compound & case & method & remark & thermochemical threshold energy at 0 K [eV] \\
\hline
gas-phase dissociative electron attachment e⁻ + C6F12O → i-C3F7 + CF3CF2CO⁻ & parent molecule: perfluoro(2-methyl-3-pentanone) & B2GP-PLYP-D3(BJ)//ωB97X-D3(BJ) & not checked against measurements & 1.49 \\
the gas-phase dissociative electron attachment e⁻ + toluene → C7H7⁻ (SMILES Cc1[c]cccc1) + H & - & B2GP-PLYP-D3(BJ)//ωB97X-D3(BJ) & not checked against measurements & 3.69 \\
gas-phase ion-pair formation e⁻ + AcOEt → CH3CHOC(O)CH3⁺ + H⁻ + e⁻ & parent molecule: ethyl acetate & r2SCAN-D4//ωB97X-D3(BJ) & not checked against measurements & 9.93 \\
the gas-phase dissociative ionization e⁻ + BBr3(NCMe) → BBr2(NCMe)⁺ + Br + 2 e⁻ & NCMe: acetonitrile & CCSD(T)//ωB97X-D3(BJ) & not checked against measurements & 9.32 \\
gas-phase dissociative electron attachment e⁻ + ScH(OMe)2 → ScH(OMe)⁻ + OCH3 & - & r2SCAN-D4//ωB97X-D3(BJ) & not checked against measurements & 4.18 \\
SnH2I + I⁺ + 2e⁻ channel in the electron ionization of gas-phase SnH2I2 & - & ωB97M-V//ωB97X-D3(BJ) & not checked against measurements & 12.89 \\
electron-induced dipolar dissociation of gaseous CH3I into I⁻ and CH3⁺ & - & PBE0-D3(BJ)//ωB97X-D3(BJ) & not checked against measurements & 9.40 \\
gas-phase dissociative ionization e⁻ + MgH(OiPr) → MgH + OiPr⁺ (rearranged) + 2 e⁻ & - & B2GP-PLYP-D3(BJ)//ωB97X-D3(BJ) & not checked against measurements & 9.85 \\
Fe(CO)⁻ formation by electron attachment to gas-phase FeBr(CO) with loss of a neutral bromine atom & - & ωB97M-V//ωB97X-D3(BJ) & not checked against measurements; spin-contaminated & 3.39 \\
gas-phase ion-pair process e⁻ + Te(SH)2 → Te(SH)⁺ + SH⁻ + e⁻ & - & CCSD(T)//ωB97X-D3(BJ) & not checked against measurements; a ground state's spin is unsure & 8.40 \\
gas-phase dissociative electron attachment e⁻ + AlMeCl2 → AlCl2⁻ + CH3 & - & PBE0-D3(BJ)//ωB97X-D3(BJ) & not checked against measurements & 1.21 \\
ClO3⁻ formation by electron attachment to gas-phase ClO3F with loss of a neutral fluorine atom & - & ωB97M-V//ωB97X-D3(BJ) & not checked against measurements & -1.37 \\
the gas-phase dissociative ionization e⁻ + TiCpCl → TiCp⁺ + Cl + 2 e⁻ & - & CCSD(T)//ωB97X-D3(BJ) & not checked against measurements & 11.09 \\
TeO2 + Cl⁺ + 2e⁻ channel in the electron ionization of gas-phase TeO2Cl & - & CCSD(T)//ωB97X-D3(BJ) & not checked against measurements & 13.86 \\
the gas-phase ion-pair formation e⁻ + PH2(SMe) → PH(SMe)⁺ + H⁻ + e⁻ & - & r2SCAN-D4//ωB97X-D3(BJ) & not checked against measurements & 10.04 \\
SF3Cl + F⁺ + 2e⁻ channel in the electron ionization of gas-phase SF4Cl & - & ωB97M-V//ωB97X-D3(BJ) & not checked against measurements & 19.25 \\
gas-phase dissociative ionization e⁻ + GeH2(OMe)2 → GeH(OMe)2⁺ + H + 2 e⁻ & - & r2SCAN-D4//ωB97X-D3(BJ) & not checked against measurements & 10.47 \\
gas-phase dissociative ionization e⁻ + iBu → iPr + CH2⁺ + 2 e⁻ & parent molecule: isobutyl radical & r2SCAN-D4//ωB97X-D3(BJ) & not checked against measurements & 14.41 \\
gas-phase dissociative electron attachment e⁻ + Ru(allyl)I(CO) → RuI(CO) + allyl⁻ & - & PBE0-D3(BJ)//ωB97X-D3(BJ) & not checked against measurements; a ground state's spin is unsure & 2.81 \\
LaCl2⁻ formation by electron attachment to gas-phase LaFCl2 with loss of a neutral fluorine atom & - & PBE0-D3(BJ)//ωB97X-D3(BJ) & not checked against measurements & 5.50 \\
ionizing electron–Al(OAc)2 collision in the gas phase that yields the Al(OAc) cation, a neutral OAc fragment and 2 free electrons & - & ωB97M-V//ωB97X-D3(BJ) & not checked against measurements & 11.71 \\
dissociative electron attachment to gas-phase AlF3(py) yielding F⁻ and AlF2(py) & py: pyridine & r2SCAN-D4//ωB97X-D3(BJ) & not checked against measurements & 3.69 \\
MoSF3⁻ formation by electron attachment to gas-phase MoSF4 with loss of a neutral fluorine atom & - & CCSD(T)//ωB97X-D3(BJ) & not checked against measurements; some of this molecule's thresholds have a large triples correction & 1.90 \\
gas-phase dissociative electron attachment e⁻ + GeH3(NEtMe) → GeH2(NEtMe)⁻ + H & - & CCSD(T)//ωB97X-D3(BJ) & not checked against measurements & 1.83 \\